DFT results

Compound; System; Functional; Remark; Result
a free-standing (001) film of 6 cation layers cut from monoclinic (P21/c) HfO2; 2×1 cell, bare, doped with 1 Nb for Hf and 1 N for O per 53 Å² cell, dopants in the outermost cation layer; LDA on r2SCAN+rVV10 geometries; not checked against measurements; "solution energy of Nb taking up monoclinic NbON and giving off monoclinic HfO2 -0.272 eV per Nb; vacuum-level offset of the doped film minus that of the undoped film (dopant-side face relative to the opposite face) -0.01 eV"
free-standing (001) slab of monoclinic (P21/c) ZrO2 with 6 cation layers; 2×1 cell, bare, doped with 1 Nb for Zr and 1 N for O per 54 Å² cell, dopants in the middle layers; r2SCAN on r2SCAN+rVV10 geometries; not checked against measurements; "solution energy of Nb taking up monoclinic NbON and giving off monoclinic ZrO2 0.520 eV per Nb; abs. change in face-to-face E_vac offset (doped vs. undoped) 0.17 eV"